Calculated properties

Task: estimate the LDA+SOC result for the (100) ordered GaP$_{0.6}$As$_{0.4}$ surface (space group Imm2, No. 44) (5.9-Å-thick slab).
Answer: VBM depth below vacuum 5.48 eV

Q: What does r²SCAN give for neutral Hf on the Ru site (9-fold site) in FeRu$_{4}$Hf$_{3}$ (space group P4/mmm, No. 123) (periodic cell with 32 atoms)?
A: The average DOS within approximately ±0.4 eV of the Fermi level is 0.344 states/eV per atom, the spin polarization near the Fermi level is -9.50 %, the cell spin magnetic moment is 14.87 Bohr magnetons and the largest single-site spin moment (m$_{max}$) is 3.248 Bohr magnetons.